AlN(0001) with 3/4 ML of F (1 ML = one per top-layer Al atom), surface Al atom (bonded to F and 3 N; 1.7 Å below the adsorbate-free surface's top heavy atom) beside intact adsorbed HNMe2, surface coverage 1.00 nm⁻² by PBEsol ΔSCF on r²SCAN+rVV10 geometries (remark: its lab check passed, but had no case like this; the slab has an unscreened polarization field; the slab's own field lowers the top's lines by roughly 0.55 eV against the substrate's; its calibration, in a metal, may not carry over; a bond of the surface opens) -> core-level Al 2p3/2 binding energy (from the vacuum level of the adsorbate-free surface, calibrated to one measured line) 79.60 eV